Simulation summary

| Crystal | Space group | Case | Theory | Remark | Formation energy [eV] |
|---|---|---|---|---|---|
| IrNb$_{2}$Ta | P4$_{2}$/mmc | neutral interstitial nitrogen atom, 32-atom supercell, referenced to the pure elements | GAM | doubtful: it includes the strain energy of another functional's geometry | 1.73 |